According to PBE+D3, a neutral Ag vacancy defect in Na₃Ag₂Cl₅ (#71) (30-atom cell) (remark: doubtful) has a total spin magnetic moment of the cell of 1 Bohr magnetons.

According to PBE0, a neutral Cu vacancy defect in α-AgCuPO₄ (28-atom cell) has a total spin magnetic moment of the cell of 1 Bohr magnetons and a maximum spin magnetic moment on a single atom of 0.794 Bohr magnetons.

According to DFT (PBEsol), a neutral As vacancy defect in Sr₂TlAsI₂ (#187) (under +0.75% of biaxial strain in the (0001) plane (on the ordered crystal's own axes), 24-atom cell) (remark: doubtful) has a total spin magnetic moment of the cell of 1.001 Bohr magnetons.

According to DFT (PBE), a neutral Cl vacancy in Cs2AgCrCl6 (P-3m1) (30-atom cell) has a total spin magnetic moment of the cell of 10 Bohr magnetons and a maximum spin magnetic moment on a single atom of 3.576 Bohr magnetons.

At the DFT (PBEsol) level, a neutral Al vacancy defect in GaAl₃N₄ (#215) (32-atom cell) shows a total spin magnetic moment of the cell of 3 Bohr magnetons and a maximum spin magnetic moment on a single atom of 0.444 Bohr magnetons.

According to DFT (PBEsol), a substitutional Na impurity at the Ba site in CaC2-type barium peroxide (1 in 8) has a total spin magnetic moment of the cell of 0.993 Bohr magnetons and a maximum spin magnetic moment on a single atom of 0.081 Bohr magnetons.

According to DFT (PBEsol), a substitutional Ta impurity at the Ti site (site 1 of 2) in HfZrTi₂S₈ (#6) (1 in 4) (remark: doubtful: the moment doesn't fit the electron count, so bands are partly filled on this k-mesh) has a total spin magnetic moment of the cell of 0.813 Bohr magnetons and a maximum spin magnetic moment on a single atom of 0.239 Bohr magnetons.

At the r2SCAN meta-GGA level, a neutral Al-on-Sb antisite in Al3As2Sb (I-4m2) (30-atom cell) shows a total spin magnetic moment of the cell of 1.998 Bohr magnetons and a maximum spin magnetic moment on a single atom of 0.163 Bohr magnetons.

At the r2SCAN meta-GGA level, Bi substituting for Sn in a sheet of SnSe2 (14.3% Bi) shows a total spin magnetic moment of the cell of 1 Bohr magnetons and a maximum spin magnetic moment on a single atom of 0.086 Bohr magnetons.

According to r2SCAN meta-GGA, a substitutional Hg impurity at the Al site in LSAO (#107) (1 in 5) has a total spin magnetic moment of the cell of 1 Bohr magnetons and a maximum spin magnetic moment on a single atom of 0.230 Bohr magnetons.

At the DFT (PBEsol) level, Se substituting for Cl in a sheet of CdCl2 (1 in 24) shows a total spin magnetic moment of the cell of 1 Bohr magnetons and a maximum spin magnetic moment on a single atom of 0.464 Bohr magnetons.

At the DFT (PBE) level, a substitutional Mg impurity at the Ag site in CsKAgScCl₆ (#216) (1 in 4) shows a total spin magnetic moment of the cell of 1 Bohr magnetons and a maximum spin magnetic moment on a single atom of 0.248 Bohr magnetons.

At the PBE+U level, a neutral Mn-on-Co antisite in MnCoF4 (Cmm2) (24-atom cell) shows a total spin magnetic moment of the cell of 2 Bohr magnetons and a maximum spin magnetic moment on a single atom of 4.693 Bohr magnetons.

According to DFT (PBEsol), a neutral Al vacancy in LuAlO3 (R3c) (40-atom cell) has a total spin magnetic moment of the cell of 2.999 Bohr magnetons and a maximum spin magnetic moment on a single atom of 0.358 Bohr magnetons.

According to DFT-LDA, a neutral Sb vacancy defect (site 2 of 2) in BaSrSb₄O₁₂ (#10) (36-atom cell) has a total spin magnetic moment of the cell of 5 Bohr magnetons and a maximum spin magnetic moment on a single atom of 0.839 Bohr magnetons.

At the r2SCAN meta-GGA level, a neutral As vacancy defect (site 4 of 4) in AlGaAs₂ (#8) (36-atom cell) (remark: doubtful) shows a total spin magnetic moment of the cell of 0.988 Bohr magnetons.

At the MS2 level, a substitutional Fe impurity at the Mo site (next to 4 S and 2 Se) in Mo₂S₃Se (#2) (1 in 8) shows a total spin magnetic moment of the cell of 2 Bohr magnetons and a maximum spin magnetic moment on a single atom of 1.725 Bohr magnetons.

According to DFT (PBE), a substitutional As impurity at the S site in NbSeSBr₂ (#12) (1 in 6) has a total spin magnetic moment of the cell of 1 Bohr magnetons and a maximum spin magnetic moment on a single atom of 0.479 Bohr magnetons.

At the r2SCAN meta-GGA level, a neutral Li interstitial defect in gadolinium(III) oxide (#206) (40-atom cell) (remark: doubtful) shows a total spin magnetic moment of the cell of 112 Bohr magnetons and a maximum spin magnetic moment on a single atom of 6.865 Bohr magnetons.

At the r2SCAN+D4 level, Cu substituting for Mg in MgZn3O4 (P3m1) (1 in 4) shows a total spin magnetic moment of the cell of 1 Bohr magnetons and a maximum spin magnetic moment on a single atom of 0.683 Bohr magnetons.

According to DFT (PBEsol), Zn substituting for Li in NaLiNb2O6 (R3) (1 in 4) (remark: doubtful) has a total spin magnetic moment of the cell of 0.220 Bohr magnetons and a maximum spin magnetic moment on a single atom of 0.045 Bohr magnetons.

According to r2SCAN meta-GGA, a substitutional C impurity at the N site (site 2 of 2) in phenacite-type germanium(IV) nitride (1 in 16) has a total spin magnetic moment of the cell of 1 Bohr magnetons and a maximum spin magnetic moment on a single atom of 0.419 Bohr magnetons.

According to PBE+D3(BJ), a substitutional Fe impurity at the Ga site (site 2 of 3) in InGa₃Se₄ (#156) (1 in 12) (remark: doubtful: the moment doesn't fit the electron count, so bands are partly filled on this k-mesh) has a total spin magnetic moment of the cell of 3.111 Bohr magnetons and a maximum spin magnetic moment on a single atom of 2.767 Bohr magnetons.

At the DFT (PBE) level, the neutral Mg self-interstitial in magnesium sulphide (#186) (64-atom cell) shows a total spin magnetic moment of the cell of 0.000 Bohr magnetons and a maximum spin magnetic moment on a single atom of 0.000 Bohr magnetons.